## PbFeO2 (space group P4/mmm)
r2SCAN meta-GGA results
net moment: 0.93 μB per atom